DFT results

Within r2SCAN+U, CeScO3 (Pnma) is found to have a net magnetic moment of 0.00 μB per atom. Within HSE06 + SOC, n-type conduction in CdC₂O₄·3H₂O (No. 2) (remark: The electrons are so heavy that they may hop rather than move in bands, which the calculation assumes) is found to have a Seebeck coefficient at 900 K (doping 1e+18 per cm³) of -802 μV/K, a Seebeck coefficient at 900 K (doping 1e+19 per cm³) of -604 μV/K, a Seebeck coefficient at 900 K (doping 1e+20 per cm³) of -405 μV/K and a Seebeck coefficient at 900 K (doping 1e+21 per cm³) of -203 μV/K. Within HSE06 + SOC, n-type conduction in PbSb₂O₆ (No. 162) is found to have a Seebeck coefficient at 600 K (doping 1e+18 per cm³) of -470 μV/K, a Seebeck coefficient at 600 K (doping 1e+19 per cm³) of -275 μV/K and a Seebeck coefficient at 600 K (doping 1e+20 per cm³) of -109 μV/K. Within r2SCAN and HSE06, MgMnCr4Se8 (F-43m) is found to have a largest shear thickness coupling k2 of 0.3 %, a largest clamped film e31f of 0.10 C/m² and a largest harvesting figure of 0.11 GPa. Within r2SCAN, Sr2Bi2O5 (Pnma) is found to have a highest polar longitudinal frequency of 668 cm-1. Within HSE06 + SOC, n-type conduction in AlAgSiS₄ (No. 82) is found to have a Seebeck coefficient at 600 K (doping 1e+18 per cm³) of -542 μV/K, a Seebeck coefficient at 600 K (doping 1e+19 per cm³) of -350 μV/K, a Seebeck coefficient at 600 K (doping 1e+20 per cm³) of -198 μV/K and a Seebeck coefficient at 600 K (doping 1e+21 per cm³) of -91 μV/K. intermetallic MnPt₂ (No. 141) was studied in PBEsol, where its plasma energy (carriers by spin, each) equals 2.2 eV, its states at Fermi level (carriers by spin, each) equals 0.21 per eV per atom, its electron phonon coupling lambda (carriers by spin, each) equals 0.16 and its transport electron phonon coupling (carriers by spin, each) equals 0.16. spinel Cr₂MgS₄ was studied in HSE06, where its electronic permittivity equals 6.59, its refractive index equals 2.57, its birefringence equals 0.000, its reflectance below the gap equals 0.193 and its electronic polarisability equals 20.5 Å³ per formula unit. HfP₂Se₆ (No. 146) was studied in r2SCAN+rVV10 and r2SCAN, where its elastic constant (C15) equals 2.6 GPa. The O 1s XPS peak of LN-type TiZnO₃ (reference: IrO2, in space group 136) was studied in r2SCAN, where its binding energy from the valence band top equals 528.02 eV, its binding energy shift equals -1.98 eV, its initial state part of the shift equals -3.15 eV and its screening part of the shift equals 1.16 eV. Within r2SCAN, CaCu5-type Cu₅Y is found to have an electron phonon coupling lambda of 0.25, a three lowest branches share of lambda of 35 %, a superconducting temperature of 0.00 K, a superconducting temperature anisotropic of 0.00 K, a Sommerfeld coefficient with phonon enhancement of 7.2 mJ/(K² mol of formula units) and a states of both spins at Fermi level of 0.41 per eV per atom. Within r2SCAN, the C 1s XPS peak of NaCl-type HfC (reference: graphite, in space group 194) is found to have a binding energy from the Fermi level of 281.39 eV, a binding energy shift of -3.01 eV, an initial state part of the shift of -1.79 eV and a screening part of the shift of -1.22 eV. P-MoCu₂S₄ was studied in r2SCAN and r2SCAN+rVV10, where its static dielectric constant equals 6.8. N-type conduction in strontium gallium phosphide Sr₃GaP₃ (No. 64) was studied in HSE06 + SOC, where its Seebeck coefficient at 300 K (doping 1e+18 per cm³) equals -409 μV/K, its Seebeck coefficient at 300 K (doping 1e+19 per cm³) equals -218 μV/K, its Seebeck coefficient at 300 K (doping 1e+20 per cm³) equals -74 μV/K and its Seebeck coefficient at 300 K (doping 1e+21 per cm³) equals -33 μV/K. the calcium manganese selenide Ca₅MnSe₆ (No. 12) was studied in r2SCAN+rVV10 and HSE06, where its strongest infrared line equals 201 cm-1, its strongest infrared line's intensity equals 750 km/mol, its total infrared intensity equals 3641 km/mol and its highest polar longitudinal frequency equals 274 cm-1. Within r2SCAN, FeCaOS (No. 186) is found to have an energy above hull of 44 meV/atom, a cohesive energy of 5.04 eV/atom and a density of 3.51 g/cm³.